DFT results

Crystal & System & Functional & Remark & Photon energy of vertical emission on hole capture at charge 0, if radiative [eV] \\
\hline
monoclinic hafnium oxide & H$_\text{i}$-H$_\text{i}$, net spin 1 μB at charge +1 and 0 μB at charge 0, in a metastable form at charge 0 & DD-r2SCAN & one charge is never the lowest (negative U); a lower electronic state was found; the host also self-traps holes; such values missed their lab check & 5.19 \\